monoclinic LaYC2I2 (space group Cm, monoclinic), 2D form, 1 layer by LDA → near-Fermi-level density of states (DOS, window half-width ≈ 0.2 eV) 0.259 states/eV per atom
matlockite-type lanthanum oxychloride by r2SCAN → cell length a 4.119 Å, lattice parameter c 6.949 Å, ρ_calc 5.364 g cm⁻³, ⟨d_NN⟩ 2.652 Å, closest atom–atom distance 2.389 Å [expt.: a = 4.119, c = 6.883 Å (PbFCl type), density = 5.41 g/cm³ (PbFCl type, X-ray density from lattice constants, X-ray diffraction)]
In5P2As2Sb (space group I-4m2), (100) surface, 4.3 Å film by revTPSS (remark: doubtful: it includes the strain energy of another functional's geometry) → E_surf 0.40 J/m^2
rutile vanadium dioxide(0 0 1) slab (space group P42/mnm, tetragonal), 5.7 Å film by rev-vdW-DF2 → magnetic moment per atom 0.34 μB/atom